Simulation summary

Cd3ZnTeSe3 in R3m; PBE+D3(BJ) (remark: doubtful: it includes the strain energy of another functional's geometry); E_mix (ref. Cd3ZnTe4 and Cd3ZnSe4, both P-43m) 11.74 meV per atom